## CaWO4 in I41/a, #88, Ba-on-Ca substitution (Ba_Ca), 12.5% Ba doping
EV93 results
calculated largest energy gap near the Fermi level: 4.541 eV
calculated E_LUMO − E_HOMO: 4.541 eV

## BaCu2Si in Pmmn, #59, neutral Cu self-interstitial (Cu_i), simulation box of 32 atoms
DFT (r2SCAN) results
electronic DOS in a window of about ±0.4 eV centered on the Fermi energy: 0.398 states/eV per atom

## (11-20)-oriented RbNbCl6 surface in R-3m, #166, film thickness 14.4 Å
OFR2 results
conduction band minimum below the vacuum level: 5.10 eV

## Pd4NiAl5 in P4/mmm, #123, Ge-on-Al substitution (Ge_Al) (site 1 of 3), site fraction 1/20
r2SCAN+rVV10 results
electronic DOS in a window of about ±0.4 eV centered on the Fermi energy: 0.324 states/eV per atom

## InAlGa2P3As in Pm
DFT-PBEsol results
cell volume per atom: 22.0 Å³/atom

## In4Ga4SSe7 in Cm, #8, neutral missing In atom (v_In) (site 2 of 4), simulation box of 48 atoms
r2SCAN+D3(BJ) results
remark: doubtful
total spin moment per cell: 0.125 μB
largest atomic spin magnetic moment: 0.031 μB

## Mg2ZrTi, (110)-oriented film, thickness of about 8 Å, with substitution of the outermost Mg by Zn
hybrid DFT (HSE06) results
electronic DOS in a window of about ±0.2 eV centered on the Fermi energy: 0.679 states/eV per atom

## InMnTiS3 in Cmcm, #63, neutral In self-interstitial (In_i), simulation box of 36 atoms
BEEF-vdW results
remark: not the ground state; doubtful
electronic DOS in a window of about ±0.4 eV centered on the Fermi energy: 0.481 states/eV per atom
largest atomic spin magnetic moment: 2.920 μB

## (10-10)-oriented RhNi2Te6 surface in P-31m, #162, film thickness 5.8 Å
PET-OMat-S (machine-learned potential) results
surface energy σ: 0.53 J/m2

## (010)-oriented Sc6NiGa5 surface in Cmmm, #65, film thickness 6.9 Å
r2SCAN+rVV10 results
remark: doubtful: the result may have an error that comes from the set-up or the analysis
WF: 4.29 eV

## rhombohedral beta-CuCNS, Sb-on-S substitution (Sb_S), site fraction 1/8
DFT-PBEsol results
substitutional energy: 1.86 eV

## Zr2RuGa3 in P63/mmc, #194, neutral Ru on the Zr site (Ru_Zr), simulation box of 36 atoms
DFT-PBEsol results
electronic DOS in a window of about ±0.4 eV centered on the Fermi energy: 0.609 states/eV per atom